Compound & Symmetry & Method & Result \\
\hline
barium zincate & P3₁21 & G0W0@r²SCAN & computed excess of the least direct gap over the band gap by G0W0, before the exciton 0.02 eV \\
HfCuGe & Pnma & DFT (PBEsol) & density 11.29 g/cm³; energy above competing phases 12 meV/atom; states at Fermi level 0.43 per eV per atom \\
ErWC₂ & R-3m & DFT (r2SCAN) & energy of formation -0.34 eV/atom \\
InV₂O₆ & C2/m & r²SCAN+rVV10 & volume 11.3 Å³/atom \\